{"formula": "ZrO2 (zirconium dioxide)", "sg": "P4_2/nmc", "case": "substitutional Zn impurity at the Zr site (ZnZr)", "xc": "DFT-r2SCAN", "displacement of the Zn atom from the lattice site (charge 0) [Å]": 0.17}